[r²SCAN] RbNaHfO3 (Cmcm): magnetic moment = 0.00 Bohr magnetons per atom
[r²SCAN] Pb2MgF6 (Aea2): magnetic moment = 0.00 Bohr magnetons per atom
[r²SCAN] Ca3La(BO3)3 (Amm2): magnetic moment = 0.00 Bohr magnetons per atom
[r²SCAN+rVV10] CsSn(OH)3 (R3): magnetic moment = 0.00 Bohr magnetons per atom